compound  system  functional  remark  unit-cell parameter a [Å]  lattice parameter c [Å]
Cd-doped wurtzite ZnO with Cd on 16.7% of cation sites  σ = 0, single SQS configuration, Zn$_{40}$Cd$_8$O$_{48}$  HSE06 hybrid DFT  not checked against measurements  3.310  5.299